Simulation summary

* Co2CuGe3 (P63cm): r2SCAN meta-GGA (remark: the magnetic order is undecided) net magnetization 0.0 μ_B/atom
* CoAl2Si (Cmc21): r2SCAN meta-GGA net magnetization 0.0 μ_B/atom
* ZnBeMo₂N₄ (#156): r2SCAN meta-GGA net magnetization 0.0 μ_B/atom
* ZrWB3 (Cmcm): r2SCAN meta-GGA net magnetization 0.0 μ_B/atom
* MoAsO₄ (#14): r2SCAN+U net magnetization 0.0 μ_B/atom
* Hf₂Mn₂Fe₂Si₅ (#72): r2SCAN meta-GGA net magnetization 0.0 μ_B/atom
* MnGa (#141): r2SCAN meta-GGA net magnetization 1.6 μ_B/atom
* Bi₂Sb₂TeSe₅ (#2): r2SCAN+rVV10 net magnetization 0.0 μ_B/atom
* Fe2Ni2PdAs4 (C2/m): r2SCAN+rVV10 net magnetization 0.0 μ_B/atom
* CoCrZrO5 (P-1): r2SCAN+U net magnetization 0.1 μ_B/atom
* beta-NaFeO2-type CdGeN₂: r2SCAN meta-GGA net magnetization 0.0 μ_B/atom
* MoSiO₅ (#4): r2SCAN+rVV10 net magnetization 0.0 μ_B/atom
* Be2C (Fm-3m): r2SCAN+rVV10 net magnetization 0.0 μ_B/atom
* Mg2(SO4)S (C2/m): r2SCAN+rVV10 net magnetization 0.0 μ_B/atom
* MgBe₂S₃ (#9): r2SCAN meta-GGA net magnetization 0.0 μ_B/atom
* MoMnRu₆ (#187): r2SCAN+rVV10 net magnetization 0.2 μ_B/atom